Calculated properties

Q: What does optB86b-vdW give for InAsSe (space group C2/m, #12)?
A: The density is 5.70 g/cm³, the ΔE vs. competing phases is 59 meV atom⁻¹ and the density of states at the Fermi level is 0.08 per eV per atom.

Task: estimate the r²SCAN result for Zr₅NiGe₃ (space group P6₃/mcm, #193).
Answer: density 7.28 g/cm³, ΔE vs. competing phases 75 meV atom⁻¹, cohesive energy per atom 5.73 eV per atom and density of states at the Fermi level 0.69 per eV per atom

Q: What does r²SCAN+rVV10 give for Mo₃Zn₂N (space group P4₁32, #213)?
A: The density is 9.33 g/cm³, the ΔE vs. competing phases is 36 meV atom⁻¹, the cohesive energy per atom is 4.59 eV per atom and the density of states at the Fermi level is 0.53 per eV per atom.

Task: estimate the r²SCAN+rVV10 result for MgCd₂Se₃ (space group Imm2, #44).
Answer: density 4.88 g/cm³, ΔE vs. competing phases 9 meV atom⁻¹ and cohesive energy per atom 3.06 eV per atom

Task: estimate the r²SCANh result for KLa₁₂Ag₃Ge₄S₂₈ (space group P3, #143).
Answer: density 4.76 g/cm³ and ΔE vs. competing phases 43 meV atom⁻¹

Q: What does r²SCAN give for LuMoO4 (space group P-1)?
A: The density is 7.13 g/cm³, the ΔE vs. competing phases is 66 meV atom⁻¹ and the cohesive energy per atom is 6.39 eV per atom.

Q: What does r²SCAN give for nickel sulfate (space group Cmcm, #63)?
A: The density is 4.03 g/cm³ and the cohesive energy per atom is 4.57 eV per atom.
Measurements on it find a density of 4.01 g/cm³ (orthorhombic, 298 K).

Task: estimate the r²SCAN+rVV10 result for BiCuP₂Te₆ (space group R3̄, #148).
Answer: density 5.94 g/cm³, ΔE vs. competing phases 132 meV atom⁻¹ and cohesive energy per atom 2.87 eV per atom

Q: What does r²SCAN give for K₃IrO₄ (space group P2/c, #13)?
A: The density is 5.00 g/cm³, the ΔE vs. competing phases is 84 meV atom⁻¹ and the cohesive energy per atom is 3.94 eV per atom.

Task: estimate the r²SCAN+rVV10 result for MgCdSe₂ (space group Pna2₁, #33).
Answer: density 4.50 g/cm³, ΔE vs. competing phases 11 meV atom⁻¹ and cohesive energy per atom 3.23 eV per atom

Task: estimate the r²SCAN result for Y₃Ni₁₉B₁₀ (space group C2/m, #12).
Answer: density 7.63 g/cm³, ΔE vs. competing phases 13 meV atom⁻¹, cohesive energy per atom 5.51 eV per atom and density of states at the Fermi level 0.51 per eV per atom

Q: What does r²SCAN+rVV10 give for Tl3VO4 (space group Imm2)?
A: The density is 8.01 g/cm³, the ΔE vs. competing phases is -32 meV atom⁻¹ and the cohesive energy per atom is 4.61 eV per atom.

Q: What does r²SCAN give for RuTe₈S₇O₃₂ (space group P1, #1)?
A: The density is 4.13 g/cm³, the ΔE vs. competing phases is 179 meV atom⁻¹ and the cohesive energy per atom is 3.84 eV per atom.

Task: estimate the r²SCAN result for CaCu₅ (space group P6/mmm, #191).
Answer: density 6.73 g/cm³, ΔE vs. competing phases -31 meV atom⁻¹, cohesive energy per atom 3.71 eV per atom and density of states at the Fermi level 0.38 per eV per atom

Task: estimate the r²SCAN+rVV10 result for RbCeTe₂ (space group R3̄m, #166).
Answer: density 5.02 g/cm³, ΔE vs. competing phases -128 meV atom⁻¹ and cohesive energy per atom 4.21 eV per atom

Task: estimate the r²SCAN+rVV10 result for Tl₂HgSiSe₄ (space group I4̄2m, #121).
Answer: density 7.37 g/cm³, ΔE vs. competing phases 0 meV atom⁻¹ and cohesive energy per atom 3.10 eV per atom
Experiment gives Tl2HgSiSe4 (I-42m) a density of 7.39 g/cm³ (tetragonal, X-ray density).

Q: What does r²SCAN give for BaCu₂Se₂ (space group Pnma, #62)?
A: The density is 6.48 g/cm³, the ΔE vs. competing phases is 1 meV atom⁻¹ and the cohesive energy per atom is 4.03 eV per atom.

Task: estimate the r²SCAN result for Cu₂ZnGeTe₂S₂ (space group C2, #5).
Answer: density 5.39 g/cm³, ΔE vs. competing phases 58 meV atom⁻¹ and cohesive energy per atom 3.31 eV per atom

Task: estimate the r²SCAN+rVV10 result for Ag₂ZnSnTeS₃ (space group Cm, #8).
Answer: density 5.30 g/cm³, ΔE vs. competing phases 78 meV atom⁻¹ and cohesive energy per atom 3.27 eV per atom

Task: estimate the r²SCAN result for Bi₆WO₁₂ (space group R3̄, #148).
Answer: density 9.19 g/cm³, ΔE vs. competing phases 13 meV atom⁻¹ and cohesive energy per atom 4.47 eV per atom

Task: estimate the r²SCAN result for beta-SrCN2 (space group R-3m).
Answer: density 3.08 g/cm³, ΔE vs. competing phases -415 meV atom⁻¹ and cohesive energy per atom 5.73 eV per atom

Task: estimate the r²SCAN+rVV10 result for Ge₂Te₃ (space group C2/c, #15).
Answer: density 5.04 g/cm³, ΔE vs. competing phases 43 meV atom⁻¹ and cohesive energy per atom 3.14 eV per atom

Q: What does r²SCAN give for PuCu₅Al₇ (space group Imm2, #44)?
A: The density is 6.54 g/cm³, the ΔE vs. competing phases is -9 meV atom⁻¹, the cohesive energy per atom is 4.03 eV per atom and the density of states at the Fermi level is 0.30 per eV per atom.

Q: What does r²SCAN give for Ce₂Co₁₂P₇ (space group P6̄, #174)?
A: The density is 7.88 g/cm³, the ΔE vs. competing phases is 2 meV atom⁻¹, the cohesive energy per atom is 4.91 eV per atom and the density of states at the Fermi level is 0.43 per eV per atom.

Task: estimate the r²SCAN+rVV10 result for lithium tetrafluoroaluminate (space group P2₁/c, #14).
Answer: density 3.20 g/cm³, ΔE vs. competing phases 6 meV atom⁻¹ and cohesive energy per atom 5.15 eV per atom

Task: estimate the r²SCAN result for K2MgZnF6 (space group P4/mmm).
Answer: density 3.62 g/cm³, ΔE vs. competing phases 1 meV atom⁻¹ and cohesive energy per atom 4.22 eV per atom

Q: What does r²SCAN give for ScFeSi (space group Pnma, #62) (no spin)?
A: The density is 4.93 g/cm³, the cohesive energy per atom is 4.97 eV per atom and the density of states at the Fermi level is 1.126 per eV per atom.

Task: estimate the r²SCANh result for Ge7MoTe16 (space group C2).
Answer: density 5.09 g/cm³ and ΔE vs. competing phases 79 meV atom⁻¹

Q: What does r²SCAN+rVV10 give for pyrite-type platinum diantimonide?
A: The density is 10.72 g/cm³, the ΔE vs. competing phases is -199 meV atom⁻¹ and the cohesive energy per atom is 4.43 eV per atom.
When PtSb2 (Pa-3) is measured, the density is 10.91 g/cm³ (geversite, pyrite type).

Task: estimate the r²SCAN result for Ti₅In₂Al (space group I4/mmm, #139).
Answer: density 5.71 g/cm³, ΔE vs. competing phases 9 meV atom⁻¹, cohesive energy per atom 4.24 eV per atom and density of states at the Fermi level 0.81 per eV per atom

Task: estimate the r²SCAN result for La₃Mg₇Ga₄ (space group C2/m, #12).
Answer: density 4.31 g/cm³, ΔE vs. competing phases 18 meV atom⁻¹, cohesive energy per atom 2.92 eV per atom and density of states at the Fermi level 0.41 per eV per atom

Q: What does r²SCAN give for Zr₅BN₄ (space group I4/m, #87)?
A: The density is 6.93 g/cm³, the ΔE vs. competing phases is 20 meV atom⁻¹, the cohesive energy per atom is 7.10 eV per atom and the density of states at the Fermi level is 0.26 per eV per atom.